1. L12 Ni3Fe, Ta dopant on a Ni site, 1/24 substitution: PBEsol+SOC near-Fermi-level density of states (DOS, window half-width ≈ 0.4 eV) 0.956 states/eV per atom, maximum spin magnetic moment on a single atom 2.848 μ_B, magnitude of the largest atomic orbital magnetic moment 0.064 μ_B
2. ScZr7 (space group #71), neutral O interstitial, calculated in a cell of 24 atoms: SOGGA near-Fermi-level density of states (DOS, window half-width ≈ 0.4 eV) 1.008 states/eV per atom
3. ordered Hf0.5Zr0.5Fe2 (space group #216), neutral Hf vacancy defect, calculated in a cell of 24 atoms: GGA-PBEsol near-Fermi-level density of states (DOS, window half-width ≈ 0.4 eV) 0.946 states/eV per atom, spin polarisation of the electronic states near the Fermi level -6.82 %, net spin magnetization integrated over the cell 22.93 μ_B, maximum spin magnetic moment on a single atom 1.839 μ_B
4. Cr5Al8 (space group R3m), Ge substituting for Al (next to 9 Al and 3 Cr), 1 in 16: LDA near-Fermi-level density of states (DOS, window half-width ≈ 0.4 eV) 0.971 states/eV per atom, spin polarisation of the electronic states near the Fermi level -3.25 %, net spin magnetization integrated over the cell 6.225 μ_B, maximum spin magnetic moment on a single atom 1.213 μ_B